{"formula": "hexagonal Sc2Al", "sg": "P63/mmc, no. 194", "case": "(11-24)-oriented surface", "xc": "r2SCAN+rVV10", "surface energy [J/m^2]": 1.57}
{"formula": "orthorhombic Y2Ru2Al", "sg": "Immm, no. 71", "case": "(001)-oriented surface", "xc": "r2SCAN", "surface energy [J/m^2]": 1.28}
{"formula": "orthorhombic Ti3MoC3", "sg": "Cmcm, no. 63", "case": "(100)-oriented surface", "xc": "PBEsol", "surface energy [J/m^2]": 2.26}
{"formula": "cubic triiron silicide", "sg": "Fm-3m, no. 225", "case": "(210)-oriented surface", "xc": "r2SCAN", "surface energy [J/m^2]": 2.26}
{"formula": "α-copper indium diselenide", "case": "(102)-oriented surface", "xc": "r2SCAN", "surface energy [J/m^2]": 0.46}
{"formula": "orthorhombic Rb2CuTaS4", "sg": "Fddd, no. 70", "case": "(012)-oriented surface", "xc": "r2SCAN+rVV10", "surface energy [J/m^2]": 0.30}
{"formula": "rhombohedral tetratin triphosphide", "sg": "R-3m, no. 166", "case": "(10-14)-oriented surface", "xc": "r2SCAN", "surface energy [J/m^2]": 0.44}
{"formula": "Zr8C3O2", "sg": "C2/m", "case": "(310) surface", "xc": "r2SCAN", "surface energy [J/m^2]": 1.93}